Task: estimate the LDA result for trigonal CaCu$_{2}$Ge$_{2}$Sc (P$\bar{3}$m1).
Answer: theoretical electronic band gap 0.0 eV

Task: estimate the HSE06+D3 result for monoclinic CaI$_{6}$Sr$_{2}$ (C2/m).
Answer: theoretical electronic band gap 4.7 eV